Computed values

H interstitial near the nitrided SiO$_2$/4H-SiC interface on the polar (0001) and (000-1) faces, 1.0 Å into the 4H-SiC from interface 1, the Si face, (0001), of 4H-SiC against nitrided SiO2, bonded to 1 C + 1 Si at charge +1, bonded to 2 Si at charge -1 | r²SCAN (remark: one site in one model; its depth differs with its charge; the same calculation in HSE06 missed its lab check) | thermodynamic transition level ε(+1/-1) relative to the 4H-SiC valence band maximum: 1.58 eV